Computed values

ZrFe$_4$Si$_2$(100) (P4$_2$/mnm, No. 136), film thickness 6.8 Å by PBEsol -> surface energy per unit area 2.92 J/m^2